Within HSE06 on r²SCAN geometries, an In atom (bonded to 4 O; 3.07 Å from the defect) at interstitial H (charge -1; as H on metal; nearest metals Zn at 1.7 Å, In at 1.9 Å, Ga at 2.9 Å, In at 3.1 Å and Ga at 3.5 Å) in non-crystalline InGaZnO$_{4}$ formed by cooling at 270 kelvin per picosecond (remark: such values missed their lab check, which had only other elements; a learned potential made the glass; usually not the lowest form at this charge; includes a lasting rearrangement of the glass; the sign means little, as η is near 1) is found to have a ¹¹⁵In NMR quadrupolar coupling parameter C_Q of -242 MHz.